Calculated properties

non-crystalline InGaZnO4, Ga atom (bonded to 4 O; 3.57 Å from the defect) at an O vacancy (charge +2; the missing O was bonded to 2 In and 1 Ga; nearest metals In at 2.3 Å, In at 2.5 Å, Ga at 3.0 Å, In at 3.2 Å and Ga at 3.4 Å)
functional: r²SCAN
remark: not checked against measurements; a learned potential made the glass; without the cell's charged background, about 0.2 eV higher per unit of positive charge; with the core hole its sign may differ
Ga 1s binding energy shift in the initial-state approximation, relative to the Ga mean in the pristine film: 0.01 eV
Ga 1s BE shift (initial state only, same atom, defective minus pristine): 0.04 eV

amorphous indium gallium zinc oxide with an atomic ratio of In:Ga:Zn = 1:1:2, Ga atom (bonded to 4 O; 3.84 Å from the defect) at interstitial H (charge +1; as a hydroxyl; nearest metals Ga at 2.4 Å, Zn at 2.6 Å, Zn at 2.8 Å, Ga at 2.8 Å and In at 3.0 Å)
functional: r²SCAN
remark: not checked against measurements; a learned potential made the glass; without the cell's charged background, about 0.2 eV higher per unit of positive charge; with the core hole its sign may differ
Ga 1s binding energy shift in the initial-state approximation, relative to the Ga mean in the pristine film: -0.14 eV
Ga 1s BE shift (initial state only, same atom, defective minus pristine): 0.14 eV

non-crystalline Ga2O3, Ga atom (bonded to 4 O; to 5 O without the defect; 2.44 Å from the defect) at an O vacancy (charge +2; the missing O was bonded to 3 Ga; nearest metals Ga at 1.8 Å, Ga at 2.2 Å, Ga at 2.4 Å, Ga at 2.4 Å and Ga at 3.2 Å)
functional: r²SCAN
remark: not checked against measurements; a learned potential made the glass; includes a lasting rearrangement of the glass; without the cell's charged background, about 0.2 eV higher per unit of positive charge; with the core hole its sign may differ
Ga 1s binding energy shift in the initial-state approximation, relative to the Ga mean in the pristine film: -0.08 eV
Ga 1s BE shift (initial state only, same atom, defective minus pristine): 0.12 eV

amorphous indium gallium zinc oxide with an atomic ratio of In:Ga:Zn = 2:1:1, Ga atom (bonded to 5 O; 3.72 Å from the defect) at an O vacancy (charge 0; the missing O was bonded to 2 Ga and 1 Zn; nearest metals Ga at 1.4 Å, Ga at 1.5 Å, Zn at 2.1 Å, Ga at 2.8 Å and Ga at 3.7 Å)
functional: r²SCAN
remark: not checked against measurements; a learned potential made the glass; with the core hole its sign may differ
Ga 1s binding energy shift in the initial-state approximation, relative to the Ga mean in the pristine film: 0.21 eV
Ga 1s BE shift (initial state only, same atom, defective minus pristine): 0.07 eV

a-Ga-Zn-O (cation ratio Ga:Zn = 1:2), Ga atom (with a share of the trapped electrons; neighbours O at 1.86, 1.88 and 2.12 Å; nearest metal Zn at 2.49 Å; 1.48 Å from the defect) at an O vacancy (charge 0; the missing O was bonded to 1 Ga and 2 Zn; nearest metals Zn at 1.4 Å, Ga at 1.5 Å, Zn at 2.2 Å, Ga at 3.2 Å and Ga at 3.5 Å)
functional: r²SCAN
remark: not checked against measurements; a learned potential made the glass; with the core hole its sign may differ
Ga 1s binding energy shift in the initial-state approximation, relative to the Ga mean in the pristine film: 0.04 eV
Ga 1s BE shift (initial state only, same atom, defective minus pristine): 0.29 eV

a-Ga-Zn-O (cation ratio Ga:Zn = 5:1), Ga atom (bonded to 4 O; 2.60 Å from the defect) at interstitial H (charge +1; as a hydroxyl; nearest metals Ga at 2.4 Å, Ga at 2.6 Å, Ga at 2.6 Å, Ga at 2.8 Å and Ga at 3.4 Å)
functional: r²SCAN
remark: not checked against measurements; a learned potential made the glass; includes a lasting rearrangement of the glass; without the cell's charged background, about 0.2 eV higher per unit of positive charge; with the core hole its sign may differ
Ga 1s binding energy shift in the initial-state approximation, relative to the Ga mean in the pristine film: 0.19 eV
Ga 1s BE shift (initial state only, same atom, defective minus pristine): 0.21 eV

amorphous indium gallium zinc oxide with an atomic ratio of In:Ga:Zn = 2:3:1, Ga atom (with a share of the trapped electrons; neighbours O at 1.87, 1.88 and 1.99 Å; nearest metal Ga at 2.65 Å; 2.61 Å from the defect) at an O vacancy holding one H (charge -1; as H on metal; the missing O was bonded to 1 In and 2 Ga; nearest metals Ga at 2.0 Å, In at 2.1 Å, Ga at 2.2 Å, Ga at 2.6 Å and Ga at 3.4 Å)
functional: r²SCAN
remark: not checked against measurements; a learned potential made the glass; it may ionize in a larger cell; metals trap two of the electrons, and in HSE06 such forms are almost never as stable as charge +1; without the cell's charged background, about 0.2 eV higher per unit of positive charge; with the core hole its sign may differ
Ga 1s binding energy shift in the initial-state approximation, relative to the Ga mean in the pristine film: -0.31 eV
Ga 1s BE shift (initial state only, same atom, defective minus pristine): -0.25 eV

amorphous indium gallium zinc oxide with an atomic ratio of In:Ga:Zn = 1:3:2, Ga atom (bonded to 4 O; 3.95 Å from the defect) at an O vacancy (charge 0; the missing O was bonded to 2 In and 1 Ga; nearest metals Ga at 1.6 Å, In at 1.7 Å, In at 2.2 Å, Zn at 2.7 Å and Ga at 2.7 Å)
functional: r²SCAN
remark: not checked against measurements; a learned potential made the glass; with the core hole its sign may differ
Ga 1s binding energy shift in the initial-state approximation, relative to the Ga mean in the pristine film: 0.02 eV
Ga 1s BE shift (initial state only, same atom, defective minus pristine): -0.09 eV

amorphous indium gallium zinc oxide with an atomic ratio of In:Ga:Zn = 1:2:1, Ga atom (bonded to 4 O; 3.97 Å from the defect) at an O vacancy holding one H (charge -1; as H on metal; the missing O was bonded to 3 In and 1 Ga; nearest metals Ga at 2.3 Å, In at 2.3 Å, In at 2.4 Å, In at 2.5 Å and Zn at 3.1 Å)
functional: r²SCAN
remark: not checked against measurements; a learned potential made the glass; it may ionize in a larger cell; metals trap two of the electrons, and in HSE06 such forms are almost never as stable as charge +1; includes a lasting rearrangement of the glass; without the cell's charged background, about 0.2 eV higher per unit of positive charge; with the core hole its sign may differ
Ga 1s binding energy shift in the initial-state approximation, relative to the Ga mean in the pristine film: -0.24 eV
Ga 1s BE shift (initial state only, same atom, defective minus pristine): -0.23 eV